Compound	System	Method	Remark	¹¹⁵In quadrupole coupling C_Q (eQV_zz/h) [MHz]
amorphous InGaZnO4 of low density (5.53 g/cm³)	In atom (bonded to 6 O; to 4 O without the defect; 2.63 Å from the defect) at interstitial H (charge -1; as a hydroxyl; nearest metals Ga at 2.4 Å, In at 2.6 Å, In at 2.8 Å, Ga at 2.8 Å and In at 2.8 Å)	HSE06 on r2SCAN geometries	such values missed their lab check, which had only other elements; a learned potential made the glass; the structure isn't a minimum in HSE06; metals trap two of the electrons, and in HSE06 such forms are almost never as stable as charge +1; includes a lasting rearrangement of the glass	182